Calculated properties

optB88-vdW run on C4Ge3Si5Sn2 (Cm), P_Ge (next to 4 Si), 16.7% P doping finished: D(E) averaged from about 0.4 eV below to about 0.4 eV above E_F = 0.181 states/eV per atom
r2SCAN meta-GGA run on AsNi23Si8 (P4/mmm) finished: D(E) averaged from about 0.4 eV below to about 0.4 eV above E_F = 0.569 states/eV per atom
MS0 run on Ni2Ge (dinickel germanide) (P63/mmc), Al_Ni (14-fold site), 25% Al doping finished: D(E) averaged from about 0.4 eV below to about 0.4 eV above E_F = 0.329 states/eV per atom
r2SCAN+D3(BJ)-ATM run on AlTaW6 (P4/mmm), Ge_Al, 1/4 substitution finished: D(E) averaged from about 0.4 eV below to about 0.4 eV above E_F = 0.641 states/eV per atom
HSE06 hybrid DFT run on AuMgSc2 (P4/mmm), Ag_Mg, 1/8 substitution finished: D(E) averaged from about 0.4 eV below to about 0.4 eV above E_F = 0.380 states/eV per atom
rev-vdW-DF2 run on Ga3PdRh2Sc3 (P31m), Sc_Rh⁰, supercell of 27 atoms finished: D(E) averaged from about 0.4 eV below to about 0.4 eV above E_F = 0.654 states/eV per atom
r2SCAN meta-GGA run on Al2C3Hf8N3 (P-3m1), As_N (site 2 of 2), 1/9 substitution finished: D(E) averaged from about 0.4 eV below to about 0.4 eV above E_F = 0.262 states/eV per atom
HSE06 hybrid DFT run on SSb3Sc5 (P-31m) finished: D(E) averaged from about 0.4 eV below to about 0.4 eV above E_F = 0.528 states/eV per atom